Q: What does PET-OMat-S (machine-learned potential) give for trigonal Nb2W2TiC5 (P3m1)?
A: The shear modulus (Hill average) is 129.2 GPa, the Young's modulus (Hill average) is 337.9 GPa, the elastic constant C11 is 502.7 GPa, the elastic constant C12 is 174.1 GPa, the elastic constant C13 is 151.9 GPa and the elastic constant C33 is 686.7 GPa.

Task: estimate the PET-MAD-S 1.6 (machine-learned potential) result for Ba2SrPbTe3S (Pm).
Answer: shear modulus (Hill average) 19.21 GPa, Young's modulus (Hill average) 48.36 GPa, highest zone-centre vibration of the computed cell 173.6 cm⁻¹, energy of mixing from Ba2SrPbTe4 and Ba2SrPbS4 in the P2/m structure 26.66 meV/atom, Poisson's ratio (Hill average) 0.258 and longitudinal speed of sound in a polycrystal 3.287 km/s

Q: What does GGA-PBEsol give for wurtzite-derived Mg2SbN3?
A: The shear modulus (Hill average) is 58.31 GPa, the Young's modulus (Hill average) is 150.8 GPa, the Poisson's ratio (Hill average) is 0.293, the longitudinal speed of sound in a polycrystal is 6.778 km/s and the transverse speed of sound in a polycrystal is 3.668 km/s.

Task: estimate the PET-MAD-S 1.6 (machine-learned potential) result for orthorhombic Hf3Ti2In (Cmmm).
Answer: shear modulus (Hill average) 46.45 GPa, Young's modulus (Hill average) 120.5 GPa, Poisson's ratio (Hill average) 0.297, longitudinal speed of sound in a polycrystal 3.981 km/s, transverse speed of sound in a polycrystal 2.137 km/s and elastic Debye temperature 260.4 K

Task: estimate the PET-OMAD-S (machine-learned potential) result for orthorhombic LaCuHfS4 (Imma).
Answer: shear modulus (Hill average) 24.66 GPa, Young's modulus (Hill average) 65.53 GPa, Poisson's ratio (Hill average) 0.329, longitudinal speed of sound in a polycrystal 4.199 km/s, transverse speed of sound in a polycrystal 2.120 km/s and elastic Debye temperature 252.5 K

Task: estimate the PET-OMat-S (machine-learned potential) result for triclinic AlIn3P2AsSb (P1).
Answer: shear modulus (Hill average) 29.11 GPa, Young's modulus (Hill average) 73.87 GPa, highest zone-centre vibration of the computed cell 390.1 cm⁻¹, energy of mixing from In4P2AsSb and Al4P2AsSb in the I-4 structure 2.396 meV/atom, Poisson's ratio (Hill average) 0.269 and Vickers hardness (empirical estimate) 4.396 GPa

Q: What does GAM give for cubic HfMnCoGe (F-43m)?
A: The shear modulus (Hill average) is 119.5 GPa, the Young's modulus (Hill average) is 296.2 GPa, the elastic constant C11 is 338.4 GPa, the elastic constant C12 is 115.2 GPa, the elastic constant C44 is 125.0 GPa and the Poisson's ratio (Hill average) is 0.240.

Q: What does PET-MAD-S 1.6+D3(BJ) (machine-learned potential) give for Mg3CdZn2S6 (P3m1)?
A: The shear modulus (Hill average) is 21.31 GPa, the Young's modulus (Hill average) is 57.61 GPa, the elastic constant C11 is 93.95 GPa, the elastic constant C12 is 51.06 GPa, the elastic constant C13 is 45.63 GPa and the elastic constant C33 is 110.0 GPa.

Task: estimate the GGA-PBEsol result for trigonal ZnCd2SeTe2 (P3m1).
Answer: shear modulus (Hill average) 15.16 GPa, Young's modulus (Hill average) 40.92 GPa, elastic constant C11 65.29 GPa, elastic constant C12 33.83 GPa, elastic constant C13 32.44 GPa and elastic constant C33 81.46 GPa

Task: estimate the GGA-PBEsol result for monoclinic Ag2HgGeS2Se2 (C2).
Answer: shear modulus (Hill average) 15.56 GPa, Young's modulus (Hill average) 42.52 GPa, Poisson's ratio (Hill average) 0.366, longitudinal speed of sound in a polycrystal 3.457 km/s, transverse speed of sound in a polycrystal 1.589 km/s and elastic Debye temperature 185.0 K

Task: estimate the PET-OMat-S (machine-learned potential) result for tetragonal MgPtCu2 (P4/mmm).
Answer: shear modulus (Hill average) 58.36 GPa, Young's modulus (Hill average) 152.3 GPa, elastic constant C11 178.2 GPa, elastic constant C12 108.8 GPa, elastic constant C13 103.5 GPa and elastic constant C33 185.2 GPa

Q: What does PET-OMAD-S (machine-learned potential) give for tetragonal Ta3Ga2 (P4/mbm)?
A: The shear modulus (Hill average) is 102.4 GPa, the Young's modulus (Hill average) is 259.2 GPa, the elastic constant C11 is 305.1 GPa, the elastic constant C12 is 133.8 GPa, the elastic constant C13 is 128.1 GPa and the elastic constant C33 is 272.4 GPa.

Task: estimate the PET-OMat-S (machine-learned potential) result for monoclinic Zn3PCl3 (Pm).
Answer: shear modulus (Hill average) 13.06 GPa, Young's modulus (Hill average) 33.76 GPa, Poisson's ratio (Hill average) 0.292, longitudinal speed of sound in a polycrystal 3.770 km/s, transverse speed of sound in a polycrystal 2.043 km/s and elastic Debye temperature 231.3 K

Task: estimate the PET-OMAD-S (machine-learned potential) result for MgScAlHfN4 (P2/m).
Answer: shear modulus (Hill average) 148.8 GPa, Young's modulus (Hill average) 363.0 GPa, highest zone-centre vibration of the computed cell 677.2 cm⁻¹, energy of mixing from MgSc2HfN4 and MgAl2HfN4 in the P2/m structure 61.66 meV/atom, Poisson's ratio (Hill average) 0.220 and longitudinal speed of sound in a polycrystal 7.892 km/s

Task: estimate the PET-OMAD-S (machine-learned potential) result for rhombohedral TiMo2Si2C5 (R3m).
Answer: shear modulus (Hill average) 42.76 GPa, Young's modulus (Hill average) 120.0 GPa, elastic constant C11 305.8 GPa, elastic constant C12 135.9 GPa, elastic constant C13 150.1 GPa and elastic constant C33 394.1 GPa

Task: estimate the PET-OMat-S (machine-learned potential) result for hexagonal Ti6In2P (P-62m).
Answer: shear modulus (Hill average) 43.88 GPa, Young's modulus (Hill average) 115.9 GPa, elastic constant C11 167.7 GPa, elastic constant C12 68.89 GPa, elastic constant C13 93.68 GPa and elastic constant C33 122.9 GPa

Task: estimate the GGA-PBEsol result for orthorhombic HfPb2GeO8 (Cmm2).
Answer: shear modulus (Hill average) 75.70 GPa, Young's modulus (Hill average) 198.6 GPa, Poisson's ratio (Hill average) 0.312, longitudinal speed of sound in a polycrystal 5.601 km/s and transverse speed of sound in a polycrystal 2.929 km/s

Q: What does GGA-PBEsol give for KLiSe (P4/nmm)?
A: The shear modulus (Hill average) is 16.33 GPa, the Young's modulus (Hill average) is 40.67 GPa, the elastic constant C11 is 53.87 GPa, the elastic constant C12 is 9.93 GPa and the elastic constant C13 is 18.08 GPa.

Q: What does EAM (force field) give for CuAg (P-6m2)?
A: The shear modulus (Hill average) is 33.20 GPa, the Young's modulus (Hill average) is 90.75 GPa, the elastic constant C11 is 160.7 GPa, the elastic constant C12 is 100.9 GPa, the elastic constant C13 is 80.25 GPa and the elastic constant C33 is 175.6 GPa.

Task: estimate the PET-OMAD-S (machine-learned potential) result for rhombohedral PtCoO2 (R-3m).
Answer: shear modulus (Hill average) 103.8 GPa, Young's modulus (Hill average) 274.5 GPa, elastic constant C11 373.4 GPa, elastic constant C12 151.7 GPa, elastic constant C13 174.3 GPa and elastic constant C33 654.7 GPa

Task: estimate the PET-OMat-S (machine-learned potential) result for monoclinic BaAu2P2 (P2_1/m).
Answer: shear modulus (Hill average) 22.22 GPa, Young's modulus (Hill average) 61.05 GPa, Poisson's ratio (Hill average) 0.374, longitudinal speed of sound in a polycrystal 3.470 km/s, transverse speed of sound in a polycrystal 1.559 km/s and elastic Debye temperature 188.1 K

Task: estimate the GGA-PBEsol result for trigonal Hg4STe3 (P3m1).
Answer: shear modulus (Hill average) 12.99 GPa, Young's modulus (Hill average) 35.49 GPa, elastic constant C11 61.29 GPa, elastic constant C12 37.95 GPa, elastic constant C13 30.48 GPa and elastic constant C33 75.82 GPa

Task: estimate the HSE result for tetragonal MgGa2Ge (P4/mmm).
Answer: shear modulus (Hill average) 11.52 GPa, Young's modulus (Hill average) 32.40 GPa, elastic constant C11 70.34 GPa, elastic constant C12 48.94 GPa, elastic constant C13 53.78 GPa and elastic constant C33 67.59 GPa

Task: estimate the MACE-MPA-0 (machine-learned potential) result for orthorhombic Sr4OSe3 (Pmmm).
Answer: shear modulus (Hill average) 20.75 GPa, Young's modulus (Hill average) 54.34 GPa, Poisson's ratio (Hill average) 0.309, longitudinal speed of sound in a polycrystal 4.101 km/s, transverse speed of sound in a polycrystal 2.155 km/s and elastic Debye temperature 236.2 K

Q: What does MACE-MPA-0 (machine-learned potential) give for orthorhombic Bi2SO6 (Ccce)?
A: The shear modulus (Hill average) is 40.91 GPa, the Young's modulus (Hill average) is 111.1 GPa, the Poisson's ratio (Hill average) is 0.358, the longitudinal speed of sound in a polycrystal is 4.963 km/s, the transverse speed of sound in a polycrystal is 2.333 km/s and the elastic Debye temperature is 329.1 K.

Q: What does PET-MAD-S 1.6+D3(BJ) (machine-learned potential) give for tetragonal Sr2SeH2 (I4/mmm)?
A: The shear modulus (Hill average) is 27.14 GPa, the Young's modulus (Hill average) is 67.24 GPa, the elastic constant C11 is 114.7 GPa, the elastic constant C12 is -2.48 GPa, the elastic constant C13 is 23.49 GPa and the elastic constant C33 is 70.13 GPa.

Q: What does PET-OMat-S (machine-learned potential) give for rhombohedral HfMo2Si2C5 (R3m)?
A: The shear modulus (Hill average) is 50.82 GPa, the Young's modulus (Hill average) is 139.8 GPa, the elastic constant C11 is 294.0 GPa, the elastic constant C12 is 124.6 GPa, the elastic constant C13 is 121.2 GPa and the elastic constant C33 is 364.8 GPa.

Q: What does PET-OMat-S (machine-learned potential) give for tetragonal MgCu2SnSe4 (P-42m)?
A: The shear modulus (Hill average) is 20.34 GPa, the Young's modulus (Hill average) is 54.05 GPa, the elastic constant C11 is 69.14 GPa, the elastic constant C12 is 45.57 GPa, the elastic constant C13 is 43.64 GPa and the elastic constant C33 is 68.79 GPa.

Q: What does EAM (force field) give for tetragonal W5Mo3 (P-4m2)?
A: The shear modulus (Hill average) is 128.9 GPa, the Young's modulus (Hill average) is 335.2 GPa, the elastic constant C11 is 518.7 GPa, the elastic constant C12 is 162.3 GPa, the elastic constant C13 is 162.8 GPa and the elastic constant C33 is 505.2 GPa.

Q: What does MACE-MPA-0 (machine-learned potential) give for tetragonal Pt2CdCu (P4/mmm)?
A: The shear modulus (Hill average) is 60.67 GPa, the Young's modulus (Hill average) is 161.8 GPa, the elastic constant C11 is 244.7 GPa, the elastic constant C12 is 99.46 GPa, the elastic constant C13 is 140.3 GPa and the elastic constant C33 is 210.8 GPa.

Q: What does GGA-PBEsol give for KCdSbBrCl5 (P1)?
A: The shear modulus (Hill average) is 5.26 GPa, the Young's modulus (Hill average) is 14.05 GPa, the highest zone-centre vibration of the computed cell is 237.7 cm⁻¹, the energy of mixing from KCdSbCl6 and KCdSbBr6 in the P312 structure is 0.096 meV/atom, the Poisson's ratio (Hill average) is 0.335 and the longitudinal speed of sound in a polycrystal is 2.601 km/s.

Task: estimate the GGA-PBEsol result for Cs2SI2Cl2Br2 (Fmmm).
Answer: shear modulus (Hill average) 7.97 GPa, Young's modulus (Hill average) 20.49 GPa, highest zone-centre vibration of the computed cell 281.4 cm⁻¹, Poisson's ratio (Hill average) 0.285, longitudinal speed of sound in a polycrystal 2.478 km/s and transverse speed of sound in a polycrystal 1.359 km/s